Computed values

At the r²SCAN level, an O atom (neighbours Zn at 1.94 Å (which has 4 O), Ga at 1.98 Å (4 O), In at 2.24 Å (5 O), In at 2.32 Å (6 O); 2.32 Å from the defect) at an O vacancy (charge +2; the missing O was bonded to 2 Ga and 1 Zn; nearest metals Ga at 2.1 Å, Zn at 2.4 Å, Zn at 3.1 Å, Ga at 3.2 Å and Zn at 3.5 Å) in amorphous In-Ga-Zn oxide (In:Ga:Zn = 1:1:2) (remark: such values missed their lab check; a learned potential made the glass; the sign means little, as η is near 1) shows a ¹⁷O quadrupole coupling C_Q (eQV_zz/h) of 2.68 MHz and an EFG asymmetry parameter η of 0.87.
At the RPBE//r2SCAN+rVV10 level, the reaction O(surface) + F2(g) → 2 F(surface) + 1/2 O2(g) on F-substituted α-quartz SiO₂(0001) (3.5 O nm⁻² removed from the clean siloxane surface, 2 F added per O removed) (1.44 nm² surface cell) (remark: not checked against measurements; a rebuilt layer, which a real surface needn't reach) shows an avg. reaction energy, zero to current coverage of -4.54 eV.